Computed values

When VSe2 (C2/m) is calculated with r2SCAN+D3(BJ), the E_form is -0.8 eV/atom.